Cu4CdHgSn2Te8 in Amm2 (at 4 GPa) was studied in r2SCAN meta-GGA, where its atomic volume equals 28.2 A^3/atom.
Within r2SCAN meta-GGA, Ni4PtCo4 in I4/mmm is found to have an atomic volume of 11.2 A^3/atom.
Al3Co2Ti3 in P-62m was studied in r2SCAN+rVV10, where its atomic volume equals 14.4 A^3/atom.
CdLiKSe2 in C2/m was studied in DFT-LDA, where its atomic volume equals 26.0 A^3/atom.